Calculated properties

Task: estimate the r2SCAN+rVV10 result for C10H22PPt [P-1, no. 2].
Answer: mean Bader charge (Pt) -0.05 e, mean Bader charge (C) -0.12 e, mean Bader charge (P) 0.99 e and mean Bader charge (H) 0.01 e

Q: What does r2SCAN give for VFe2Ru [F-43m, no. 216]?
A: The mean Bader charge (V) is 1.04 e, the mean Bader charge (Fe) is 0.01 e and the mean Bader charge (Ru) is -1.06 e.